{"compound": "Ba6S5Te", "space_group": "C2/m, no. 12", "system": "+2.25% shear strain between [001] and [010]", "method": "PBEsol", "energy difference ΔE with respect to the unstrained lattice [meV atom⁻¹]": 1.281, "shear stress σ_s [GPa]": 0.547}